Calculated properties

[DFT-r2SCAN] ZrTaSiGe (Pmm2, #25): computed band gap Eg = 0.00 eV
[DFT (LDA)] VW2N3 (R32), R32 order with 42% unlike pairs: computed band gap Eg = 0.00 eV